DFT results

## Ti3Zn2O in P4_132, point defect Ga_Zn, 1 in 8
PBEsol results
mean density of states in a window of roughly ±0.4 eV centred on E_F: 0.780 states/eV per atom

## LaPt2Zn2 in I4/mmm, point defect Ga_Zn, 25% Ga
PBEsol results
mean density of states in a window of roughly ±0.4 eV centred on E_F: 0.493 states/eV per atom

## TaW6Mo in Cmmm
HSE06 results
mean density of states in a window of roughly ±0.4 eV centred on E_F: 0.306 states/eV per atom

## W4PtCuAl10 in I4/mmm
r2SCAN results
mean density of states in a window of roughly ±0.4 eV centred on E_F: 0.298 states/eV per atom

## delta-FeAl3Si2 in Pbcn, point defect Ge_Si, 1 in 8
HISS results
mean density of states in a window of roughly ±0.4 eV centred on E_F: 0.192 states/eV per atom

## D019 Ti3In in P63/mmc, Zr substituting for In, 16.7% Zr
vdW-DF-cx results
mean density of states in a window of roughly ±0.4 eV centred on E_F: 1.245 states/eV per atom

## TiIrRhAl in Imm2
PBEsol results
mean density of states in a window of roughly ±0.4 eV centred on E_F: 0.343 states/eV per atom
Hill shear modulus: 115.2 GPa
Hill-averaged Young's modulus: 296.9 GPa
Poisson's ratio ν_H in the Hill approximation: 0.288
longitudinal wave velocity of the polycrystalline aggregate: 5.933 km/s
isotropic aggregate V_S: 3.237 km/s

## Zr2Fe3Si in P6_3/mmc
HSE06 results
mean density of states in a window of roughly ±0.4 eV centred on E_F: 0.480 states/eV per atom
spin polarization near the Fermi level: -21.82 %
maximum local spin moment: 2.925 Bohr magnetons

## HfZr5C5 in P-1, neutral point defect Va_Zr (site 3 of 3), 33-atom cell
r2SCAN+SOC results
mean density of states in a window of roughly ±0.4 eV centred on E_F: 0.269 states/eV per atom

## Sr4Ni8GaSiGe2 in Pm
r2SCAN results
mean density of states in a window of roughly ±0.4 eV centred on E_F: 0.430 states/eV per atom
alloy formation enthalpy from the P21/m parent compounds Sr2Ni4GaGe and Sr2Ni4SiGe: -0.911 meV per atom

## Mg3La4Y in P4/mmm, point defect Lu_Y, 1 in 4
OFR2 results
mean density of states in a window of roughly ±0.4 eV centred on E_F: 1.235 states/eV per atom

## Ca3Cu8Ga3 in P-1, point defect Y_Ca (15-fold site), 1 in 6
r2SCAN results
mean density of states in a window of roughly ±0.4 eV centred on E_F: 0.412 states/eV per atom

## Ba3Ti2S7 in I4/mmm, neutral Ba vacancy (12-fold site), 24-atom cell
PBEsol results
mean density of states in a window of roughly ±0.4 eV centred on E_F: 0.412 states/eV per atom

## Ca6O5F in C2/m
r2SCAN+SOC results
mean density of states in a window of roughly ±0.4 eV centred on E_F: 0.192 states/eV per atom

## FeCoPdNi in P4mm, neutral point defect Co_Pd, 32-atom cell
PBEsol results
mean density of states in a window of roughly ±0.4 eV centred on E_F: 1.036 states/eV per atom
spin polarization near the Fermi level: -66.26 %
net magnetic moment of the simulation cell (spin only): 46.01 Bohr magnetons
maximum local spin moment: 2.794 Bohr magnetons

## TiTa2NbC4 in P4/mmm, neutral Ti-on-Ta antisite, 32-atom cell
r2SCAN+SOC results
mean density of states in a window of roughly ±0.4 eV centred on E_F: 0.304 states/eV per atom

## Sn5Te7 in P-3m1, Bi substituting for Sn (site 2 of 3), 1 in 15
LDA results
mean density of states in a window of roughly ±0.4 eV centred on E_F: 0.513 states/eV per atom

## RuAl12 in Im-3
HSE06 results
mean density of states in a window of roughly ±0.4 eV centred on E_F: 0.228 states/eV per atom

## Hf2Ti6C5 in Cm, neutral Ti-on-Hf antisite (4-fold site), 26-atom cell
HISS results
mean density of states in a window of roughly ±0.4 eV centred on E_F: 0.341 states/eV per atom

## LaPtGe2 in P2_1/m, neutral point defect Va_Pt, 32-atom cell
PBEsol results
mean density of states in a window of roughly ±0.4 eV centred on E_F: 0.425 states/eV per atom

## Zr3TiNb3N8 in R-3m
r2SCAN results
mean density of states in a window of roughly ±0.4 eV centred on E_F: 0.354 states/eV per atom

## ZrIrAs in Imm2
MS0 results
mean density of states in a window of roughly ±0.4 eV centred on E_F: 0.389 states/eV per atom

## La2Pd4Ga3Si in C222, neutral point defect Si_Ga (4-fold site), 30-atom cell
rev-vdW-DF2 results
mean density of states in a window of roughly ±0.4 eV centred on E_F: 0.574 states/eV per atom

## NbMn4In in F-43m, neutral point defect Va_Nb, 24-atom cell
PBEsol results
mean density of states in a window of roughly ±0.4 eV centred on E_F: 1.326 states/eV per atom
spin polarization near the Fermi level: 28.59 %
net magnetic moment of the simulation cell (spin only): 10.11 Bohr magnetons
maximum local spin moment: 0.722 Bohr magnetons

## Fe9PtPdNi in Pm
r2SCAN results
mean density of states in a window of roughly ±0.4 eV centred on E_F: 0.841 states/eV per atom
spin polarization near the Fermi level: -69.35 %
maximum local spin moment: 2.930 Bohr magnetons

## famatinite-type Cu3AsSe4, point defect Ta_Cu (site 2 of 2), 1 in 15
PBEsol results
mean density of states in a window of roughly ±0.4 eV centred on E_F: 0.378 states/eV per atom

## WAl5 in P6_322, point defect Cr_W, 1 in 6
PBEsol results
mean density of states in a window of roughly ±0.4 eV centred on E_F: 0.206 states/eV per atom

## HfPtAl in P-62c
HSEsol results
mean density of states in a window of roughly ±0.4 eV centred on E_F: 0.281 states/eV per atom

## Ta3WS7Se in Cm, neutral point defect N_i, 36-atom cell
rev-vdW-DF2 results
mean density of states in a window of roughly ±0.4 eV centred on E_F: 0.429 states/eV per atom

## Zr7C2N5 in P-1, neutral point defect Va_Zr (next to 6 N), 28-atom cell
SCAN+rVV10 results
mean density of states in a window of roughly ±0.4 eV centred on E_F: 0.216 states/eV per atom

## V3Al in Cmmm, neutral point defect Va_V (next to 14 V), 36-atom cell
HSE06 results
mean density of states in a window of roughly ±0.4 eV centred on E_F: 0.773 states/eV per atom

## Mn2Ni12AlCd in I4/mmm
r2SCAN results
mean density of states in a window of roughly ±0.4 eV centred on E_F: 0.699 states/eV per atom
spin polarization near the Fermi level: -40.93 %
maximum local spin moment: 3.591 Bohr magnetons
alloy formation enthalpy from the P4/mmm parent compounds MnNi6Cd and MnNi6Al: 4.273 meV per atom